According to LAK with a full core hole on r2SCAN geometries, an O atom (of a hydroxyl; neighbours Ga at 1.92 Å (which has 4 O), Zn at 2.09 Å (4 O), Zn at 2.14 Å (4 O); H at 1.004 Å; 1.0 Å from the defect) at interstitial H (charge +1; as a hydroxyl; nearest metals Ga at 2.5 Å, Zn at 2.5 Å, Zn at 2.5 Å, Zn at 2.6 Å and Zn at 2.9 Å) in amorphous phase of In-Ga-Zn-O with 1:1:4 cation stoichiometry (spectrum broadened by 1 eV, photon energies calibrated using the experimental ZnO peak) (remark: not checked against measurements; a learned potential made the glass) has a peak cross-section of the O K-edge absorption (1st of 2 peaks) of 1.44 Mb and a peak cross-section of the O K-edge absorption (2nd of 2 peaks) of 1.35 Mb.
According to LAK with a full core hole on r2SCAN geometries, an O atom (neighbours Ga at 1.87 Å (which has 4 O), Ga at 1.88 Å (4 O), In at 2.13 Å (4 O)) in a-InGaZnO4 obtained at a quenching rate of 270 K ps⁻¹ (melt-quench model no. 1, without defects, 1 eV smearing, energy calibration from the experimental ZnO peak position) (remark: not checked against measurements; a learned potential made the glass) has a peak cross-section of the O K-edge absorption (the only peak) of 1.19 Mb.
At the LAK with a full core hole on r2SCAN geometries level, the mean spectrum of 8 random O atoms in a-In2O3 (melt-quench model no. 4, without defects, 1 eV smearing, energy calibration from the experimental ZnO peak position) (remark: not checked against measurements; a learned potential made the glass) shows a peak cross-section of the O K-edge absorption (1st of 2 peaks) of 1.04 Mb and a peak cross-section of the O K-edge absorption (2nd of 2 peaks) of 0.77 Mb.
At the r2SCAN with half a core hole level, an O atom (neighbours Ga at 1.85 Å (which has 4 O), Ga at 1.89 Å (5 O), Ga at 2.04 Å (5 O); 2.37 Å from the defect) at an O vacancy (charge +2; the missing O was bonded to 3 Ga; nearest metals Ga at 2.1 Å, Ga at 2.1 Å, Ga at 2.3 Å, Ga at 2.7 Å and Ga at 3.1 Å) in a-Ga2O3 (spectrum broadened by 1 eV, photon energies calibrated using the experimental ZnO peak) (remark: not checked against measurements; a learned potential made the glass) shows a peak cross-section of the O K-edge absorption (1st of 2 peaks) of 1.18 Mb and a peak cross-section of the O K-edge absorption (2nd of 2 peaks) of 0.98 Mb.
At the LAK with a full core hole on r2SCAN geometries level, an O atom (neighbours Ga at 1.85 Å (which has 4 O), In at 2.24 Å (6 O), In at 2.25 Å (5 O)) in amorphous In-Ga oxide (In:Ga = 3:1) (defect-free, quenched sample 3, 1 eV broadening, energy scale calibrated to ZnO's measured peak) (remark: not checked against measurements; a learned potential made the glass) shows a peak cross-section of the O K-edge absorption (1st of 2 peaks) of 1.08 Mb and a peak cross-section of the O K-edge absorption (2nd of 2 peaks) of 0.75 Mb.
According to r2SCAN with a full core hole, an O atom (neighbours Zn at 1.91 Å (which has 4 O), In at 2.12 Å (6 O), In at 2.22 Å (6 O), In at 2.51 Å (6 O)) in amorphous phase of In-Ga-Zn-O with 5:1:6 cation stoichiometry (quenched sample #3, defects: none, rearranged to lower energy, broadening: 1 eV, energy calibration: measured ZnO peak) (remark: not checked against measurements; a learned potential made the glass) has a peak cross-section of the O K-edge absorption (1st of 4 peaks) of 0.99 Mb, a peak cross-section of the O K-edge absorption (2nd of 4 peaks) of 0.82 Mb, a peak cross-section of the O K-edge absorption (3rd of 4 peaks) of 0.75 Mb and a peak cross-section of the O K-edge absorption (4th of 4 peaks) of 0.34 Mb.
According to LAK with a full core hole on r2SCAN geometries, an O atom (neighbours Ga at 1.92 Å (which has 4 O), In at 2.12 Å (5 O), In at 2.15 Å (5 O); 2.53 Å from the defect) at an O vacancy (charge 0; the missing O was bonded to 3 Ga; nearest metals Ga at 1.5 Å, Ga at 1.7 Å, Ga at 2.5 Å, In at 3.0 Å and Ga at 3.3 Å) in indium gallium oxide (amorphous, 1 In per 1 Ga) (spectrum broadened by 1 eV, photon energies calibrated using the experimental ZnO peak) (remark: not checked against measurements; a learned potential made the glass) has a peak cross-section of the O K-edge absorption (1st of 4 peaks) of 1.00 Mb, a peak cross-section of the O K-edge absorption (2nd of 4 peaks) of 0.49 Mb, a peak cross-section of the O K-edge absorption (3rd of 4 peaks) of 0.70 Mb and a peak cross-section of the O K-edge absorption (4th of 4 peaks) of 0.61 Mb.
At the LAK with a full core hole on r2SCAN geometries level, an O atom (neighbours Zn at 1.97 Å (which has 4 O), In at 2.14 Å (6 O), In at 2.31 Å (6 O), In at 2.51 Å (6 O)) in amorphous In-Ga-Zn oxide (In:Ga:Zn = 3:1:1) (defect-free, quenched sample 1, 1 eV broadening, energy scale calibrated to ZnO's measured peak) (remark: not checked against measurements; a learned potential made the glass) shows a peak cross-section of the O K-edge absorption (1st of 3 peaks) of 0.99 Mb, a peak cross-section of the O K-edge absorption (2nd of 3 peaks) of 0.61 Mb and a peak cross-section of the O K-edge absorption (3rd of 3 peaks) of 0.64 Mb.
At the r2SCAN with a full core hole level, the mean spectrum of 8 random O atoms in amorphous phase of In-Ga-Zn-O with 1:1:2 cation stoichiometry (melt-quench model no. 3, without defects, 1 eV smearing, energy calibration from the experimental ZnO peak position) (remark: not checked against measurements; a learned potential made the glass) shows a peak cross-section of the O K-edge absorption (the only peak) of 0.98 Mb.
According to r2SCAN with half a core hole, an O atom (neighbours Ga at 1.85 Å (which has 4 O), Ga at 1.87 Å (5 O), Ga at 2.07 Å (5 O)) in amorphous phase of In-Ga-Zn-O with 2:2:1 cation stoichiometry (melt-quench model no. 3, without defects, 1 eV smearing, energy calibration from the experimental ZnO peak position) (remark: not checked against measurements; a learned potential made the glass) has a peak cross-section of the O K-edge absorption (1st of 4 peaks) of 1.30 Mb, a peak cross-section of the O K-edge absorption (2nd of 4 peaks) of 0.90 Mb, a peak cross-section of the O K-edge absorption (3rd of 4 peaks) of 0.81 Mb and a peak cross-section of the O K-edge absorption (4th of 4 peaks) of 0.43 Mb.
At the LAK with a full core hole on r2SCAN geometries level, an O atom (of a hydroxyl; neighbours Zn at 1.96 Å (which has 4 O), In at 2.20 Å (6 O), In at 2.63 Å (6 O); H at 0.997 Å; 1.0 Å from the defect) at interstitial H (charge +1; as a hydroxyl; nearest metals Zn at 2.4 Å, In at 2.5 Å, In at 2.8 Å, In at 3.0 Å and In at 3.1 Å) in amorphous In-Ga-Zn oxide (In:Ga:Zn = 5:1:3) (1 eV broadening, energy scale calibrated to ZnO's measured peak) (remark: not checked against measurements; a learned potential made the glass) shows a peak cross-section of the O K-edge absorption (the only peak) of 1.29 Mb.
According to LAK with a full core hole on r2SCAN geometries, an O atom (neighbours Zn at 1.94 Å (which has 4 O), Zn at 1.96 Å (3 O), Zn at 2.16 Å (5 O), In at 2.27 Å (6 O); 2.52 Å from the defect) at an O vacancy (charge +2; the missing O was bonded to 1 In and 3 Zn; nearest metals Zn at 2.1 Å, In at 2.2 Å, Zn at 2.3 Å, Zn at 2.4 Å and In at 3.4 Å) in amorphous In-Zn oxide (In:Zn = 1:3) (1 eV broadening, energy scale calibrated to ZnO's measured peak) (remark: not checked against measurements; a learned potential made the glass; includes a lasting rearrangement of the glass) has a peak cross-section of the O K-edge absorption (1st of 4 peaks) of 1.12 Mb, a peak cross-section of the O K-edge absorption (2nd of 4 peaks) of 0.74 Mb, a peak cross-section of the O K-edge absorption (3rd of 4 peaks) of 0.70 Mb and a peak cross-section of the O K-edge absorption (4th of 4 peaks) of 0.42 Mb.
According to LAK with a full core hole on r2SCAN geometries, an O atom (neighbours Zn at 2.03 Å (which has 4 O), Zn at 2.03 Å (4 O), In at 2.13 Å (6 O), In at 2.25 Å (6 O)) in amorphous phase of In-Ga-Zn-O with 2:1:1 cation stoichiometry (melt-quench model no. 4, without defects, 1 eV smearing, energy calibration from the experimental ZnO peak position) (remark: not checked against measurements; a learned potential made the glass) has a peak cross-section of the O K-edge absorption (1st of 4 peaks) of 0.91 Mb, a peak cross-section of the O K-edge absorption (2nd of 4 peaks) of 0.92 Mb, a peak cross-section of the O K-edge absorption (3rd of 4 peaks) of 0.93 Mb and a peak cross-section of the O K-edge absorption (4th of 4 peaks) of 0.36 Mb.
According to r2SCAN with a full core hole, an O atom (neighbours Ga at 1.92 Å (which has 5 O), Zn at 1.92 Å (4 O), Zn at 1.95 Å (4 O), In at 2.41 Å (6 O)) in amorphous phase of In-Ga-Zn-O with 1:2:1 cation stoichiometry (melt-quench model no. 4, without defects, 1 eV smearing, energy calibration from the experimental ZnO peak position) (remark: not checked against measurements; a learned potential made the glass) has a peak cross-section of the O K-edge absorption (1st of 3 peaks) of 0.99 Mb, a peak cross-section of the O K-edge absorption (2nd of 3 peaks) of 0.74 Mb and a peak cross-section of the O K-edge absorption (3rd of 3 peaks) of 0.89 Mb.
At the r2SCAN with half a core hole level, an O atom (neighbours In at 2.04 Å (which has 5 O), In at 2.08 Å (5 O), In at 2.11 Å (5 O)) in amorphous In-Ga-Zn oxide (In:Ga:Zn = 4:1:1) (defect-free, quenched sample 2, 1 eV broadening, energy scale calibrated to ZnO's measured peak) (remark: not checked against measurements; a learned potential made the glass) shows a peak cross-section of the O K-edge absorption (1st of 4 peaks) of 0.83 Mb, a peak cross-section of the O K-edge absorption (2nd of 4 peaks) of 1.10 Mb, a peak cross-section of the O K-edge absorption (3rd of 4 peaks) of 0.59 Mb and a peak cross-section of the O K-edge absorption (4th of 4 peaks) of 0.50 Mb.
According to LAK with a full core hole on r2SCAN geometries, an O atom (neighbours Zn at 2.05 Å (which has 4 O), In at 2.13 Å (5 O), In at 2.13 Å (5 O), In at 2.14 Å (6 O); 2.67 Å from the defect) at an O vacancy (charge 0; the missing O was bonded to 3 In and 1 Zn; nearest metals Zn at 1.9 Å, In at 2.1 Å, In at 2.2 Å, In at 2.7 Å and Zn at 3.3 Å) in indium zinc oxide (amorphous, 1 In per 1 Zn) (spectrum broadened by 1 eV, photon energies calibrated using the experimental ZnO peak) (remark: not checked against measurements; a learned potential made the glass; the structure isn't a minimum in HSE06; it may ionize in a larger cell) has a peak cross-section of the O K-edge absorption (1st of 2 peaks) of 0.99 Mb and a peak cross-section of the O K-edge absorption (2nd of 2 peaks) of 0.33 Mb.
According to LAK with a full core hole on r2SCAN geometries, an O atom (neighbours Ga at 1.82 Å (which has 4 O), Ga at 1.91 Å (6 O), Zn at 2.00 Å (5 O)) in amorphous phase of In-Ga-Zn-O with 1:3:2 cation stoichiometry (melt-quench model no. 1, without defects, 1 eV smearing, energy calibration from the experimental ZnO peak position) (remark: not checked against measurements; a learned potential made the glass) has a peak cross-section of the O K-edge absorption (1st of 2 peaks) of 1.24 Mb and a peak cross-section of the O K-edge absorption (2nd of 2 peaks) of 0.60 Mb.
At the r2SCAN with a full core hole level, an O atom (neighbours Ga at 1.87 Å (which has 4 O), Zn at 1.97 Å (4 O), Zn at 1.97 Å (4 O), Zn at 2.25 Å (5 O)) in amorphous In-Ga-Zn oxide (In:Ga:Zn = 1:3:6) (defect-free, quenched sample 2, 1 eV broadening, energy scale calibrated to ZnO's measured peak) (remark: not checked against measurements; a learned potential made the glass) shows a peak cross-section of the O K-edge absorption (1st of 3 peaks) of 1.12 Mb, a peak cross-section of the O K-edge absorption (2nd of 3 peaks) of 0.85 Mb and a peak cross-section of the O K-edge absorption (3rd of 3 peaks) of 0.60 Mb.
At the r2SCAN with a full core hole level, an O atom (neighbours Ga at 1.85 Å (which has 4 O), Ga at 1.93 Å (5 O), In at 2.23 Å (5 O); 2.57 Å from the defect) at an O vacancy (charge 0; the missing O was bonded to 1 In, 1 Ga and 1 Zn; nearest metals Zn at 1.7 Å, In at 1.8 Å, Ga at 2.4 Å, Zn at 2.9 Å and In at 3.2 Å) in amorphous In-Ga-Zn oxide (In:Ga:Zn = 2:1:2) (1 eV broadening, energy scale calibrated to ZnO's measured peak) (remark: not checked against measurements; a learned potential made the glass) shows a peak cross-section of the O K-edge absorption (1st of 4 peaks) of 1.22 Mb, a peak cross-section of the O K-edge absorption (2nd of 4 peaks) of 0.77 Mb, a peak cross-section of the O K-edge absorption (3rd of 4 peaks) of 0.56 Mb and a peak cross-section of the O K-edge absorption (4th of 4 peaks) of 0.49 Mb.
According to LAK with a full core hole on r2SCAN geometries, an O atom (neighbours Ga at 1.90 Å (which has 4 O), Zn at 1.96 Å (3 O), Zn at 2.08 Å (4 O), In at 2.26 Å (5 O); 2.98 Å from the defect) at an O vacancy (charge +2; the missing O was bonded to 1 In and 2 Zn; nearest metals Zn at 2.2 Å, In at 2.6 Å, Zn at 2.9 Å, Zn at 3.2 Å and In at 3.2 Å) in amorphous phase of In-Ga-Zn-O with 3:1:2 cation stoichiometry (spectrum broadened by 1 eV, photon energies calibrated using the experimental ZnO peak) (remark: not checked against measurements; a learned potential made the glass) has a peak cross-section of the O K-edge absorption (1st of 2 peaks) of 1.16 Mb and a peak cross-section of the O K-edge absorption (2nd of 2 peaks) of 0.94 Mb.